Computed values

With DFT-HSE06, we obtain for chalcopyrite silver aluminium diselenide a calculated bandgap energy of 2.33 eV. Measurements on AgAlSe2 (I-42d) find a band gap of 2.55 eV (chalcopyrite).